First-principles data

## gas-phase reaction NiI2 → NiI + I
a collision-limit estimate on PBE0-D3(BJ) results
remark: not checked against measurements; spin-orbit coupling is treated only roughly
upper bound on log10(k∞/s⁻¹) at 200 °C: -10.3
upper bound on log10(k∞/s⁻¹) at 300 °C: -5.6
upper bound on log10(k∞/s⁻¹) at 400 °C: -2.3

## Ru(0001)-(2×2) with 0.25 ML of O in hcp sites, reacted SF6 (split into F3S (with no bond to the surface) and 3 × F (on Ru)), 0.99 nm⁻² coverage
r2SCAN on r2SCAN+rVV10 geometries results
remark: other products may be lower
post-adsorption work function φ: 5.41 eV

## CH3F on Mo(111)
detailed balance with unit sticking on r2SCAN+rVV10//rev-vdW-DF2 results
remark: the same calculation in rev-vdW-DF2 missed its lab check on binding energies
log10(k_des/s⁻¹) at 200 °C: 9.5
log10(k_des/s⁻¹) at 300 °C: 10.2
log10(k_des/s⁻¹) at 400 °C: 10.7

## α-quartz SiO2(0001) with 9.7 geminal silanols per nm², then modified (OH replaced by Cl: 0.7 per nm²), recoil ejection of Cl from the surface, PKA: outermost Cl with 1 Cl–Si bond to the surface, direction: outward normal, cell: 1.44 nm², temperature: 0 K
r2SCAN+rVV10 on r2SCAN geometries results
remark: not checked against measurements
energy to remove a neutral Cl atom to infinity without relaxation: 5.18 eV

## Al(CH3O) adsorbed on Al-terminated Al3Ta(110)
RPBE//rev-vdW-DF2 results
remark: the same calculation in rev-vdW-DF2 missed its lab check
E_form using solid Al and CH4, H2O and H2 gases as references: 0.81 eV

## rutile MgF2 (P42/mnm), Li on Mg's site
HSE06 hybrid DFT results
remark: a further charge may be stable; not checked against measurements
maximum stable charge state: 0.00 e
minimum stable charge state: -1 e

## sapphire (Al2O3), aluminum-site carbon (C_Al), charge +2, spin 1/2, about C1 symmetry, nucleus: Al with 6 O at 1.86 to 2.02 Å, 2.02 Å from the atom with the most spin
PBEsol on HSE06 geometries results
aluminum-27 nuclear quadrupole coupling eQV_zz/h: 3.09 MHz
Voronoi spin population of the atom: -0.004 electrons

## amorphous In-Ga-Zn oxide (In:Ga:Zn = 1:3:6), In atom (bonded to 5 O; 3.81 Å from the defect) at an O vacancy holding one H (charge -1; as H on metal; the missing O was bonded to 1 Ga and 3 Zn; nearest metals Zn at 1.4 Å, Zn at 1.4 Å, Zn at 1.6 Å, Zn at 3.4 Å and Zn at 3.4 Å)
r2SCAN meta-GGA results
remark: such values missed their lab check, which had only other elements; a learned potential made the glass; metals trap two of the electrons, and in HSE06 such forms are almost never as stable as charge +1
indium-115 quadrupolar coupling C_Q: 217 MHz
EFG asymmetry parameter η: 0.68

## gaseous Se(NHMe)2, name: bis(methylamido)selenium
PBE0-D3(BJ)//ωB97X-D3(BJ) results
remark: not checked against measurements
vertical ionization energy: 8.35 eV
adiabatic ionisation energy: 7.47 eV

## Si, substitutional zinc (Zn_Si), charge 0, spin 1, about C3v symmetry, nucleus: Si with 4 Si at 2.36 to 2.37 Å, 5.94 Å from the atom with the most spin, mean of 6 alike
r2SCAN on HSE06 geometries results
remark: the ground state is unsure; sensitive to the k-mesh
Voronoi spin population of the atom: 0.032 electrons

## one Ta atom on free-standing monolayer 1T-SnS2 with one S vacancy in the upper face, where it lands from above
r2SCAN+rVV10 results
net spin moment: 1 μ_B

## chain-C6 adsorbed on Si-terminated Mo3Si(110), chain-C6: a chain of bare carbon atoms
rev-vdW-DF2 results
shortest adsorbate-to-substrate C–Si bond distance: 1.81 Å
shortest adsorbate-to-substrate C–Mo bond distance: 2.01 Å
maximum C–C bond distance in the adsorbate: 1.46 Å

## Sc-substituted wurtzite AlN (25% cation-site substitution), (0001) film, ε_xx = ε_yy = -3%, single SQS cell (Al36Sc12N48), lowest unconstrained switching pathway found, 48 f.u. switched
DFT-LDA results
remark: not checked against measurements
ΔE_sw (switching barrier): 88.0 meV per formula unit

## orthorhombic TiSi2 (Fddd), freestanding (001) thin film (t = 1.7 nm), a < b < c setting, 8 atomic layers thick, ordered H adlayer on the top surface at 5.1 atoms/nm², T = 300 K, transport along [1-10]
r2SCAN meta-GGA results
remark: not checked against measurements
ballistic conductance per unit width at E − E_F = -0.2 eV: 9.46 G₀/nm
ballistic conductance per unit width at E − E_F = -0.1 eV: 9.13 G₀/nm
ballistic conductance per unit width at E − E_F = +0.1 eV: 10.2 G₀/nm
ballistic conductance per unit width at E − E_F = +0.2 eV: 11.1 G₀/nm

## interstitial Cl in amorphous InGaZnO4, at a site where it rests at charge -1 as a chloride ion, with Cl bonded to In at 2.50 Å, Ga at 2.58 Å, Ga at 2.68 Å, Fermi level at the conduction band minimum, against ½Cl2
HSE06 hybrid DFT results
remark: a learned potential made the glass; not checked against measurements; one site in one model; includes a lasting rearrangement of the glass
ΔE_f (charge -1): -0.63 eV

## bare W(110) surface, full inhibitor layer of butyltrihydroxysilane (bound by Si(nBu)(OH)3 → SiC4H11O3* + ½ H2), 5.4 molecules per nm² in a 1.48 nm² surface cell
rev-vdW-DF2//r2SCAN+rVV10 results
remark: r2SCAN+rVV10 missed its lab check on layers' densities and losses; its electronic state is in doubt
total reaction energy of the layer divided by its number of molecules: -2.40 eV
reaction energy for refilling the vacancy left by the most weakly bound molecule: -2.27 eV